Calculated properties

O-vacancy defect near the interface of an amorphous ZrO2 film on amorphous Al2O3, 0.1 Å into the amorphous Al2O3 from interface 1, at a site bonded to 2 Al + 1 Zr by DFT-HSE06 (remark: one site in one model; a metastable level; this method missed its lab check) => E(+1/0) − EV, with EV of amorphous ZrO2 3.48 eV, EC − Et (+1/0, a-ZrO2) 1.59 eV, E(+1/0) − EV, with EV of amorphous Al2O3 3.52 eV, EC − Et (+1/0, a-Al2O3) 1.92 eV